hybrid DFT (HSE06) predicts that a Si dangling bond (backed by two Si and one Ge, a centre of the Pb family) with added Cl near the interface of SiO2 on Si0.75Ge0.25(001) strained to Si (0.9 Å into the Si0.75Ge0.25 from interface 1) (remark: one site in one model; shallow levels aren't counted; a lower structure may be missing) has a stable charge across the gap of Si0.75Ge0.25 of 0.00 e.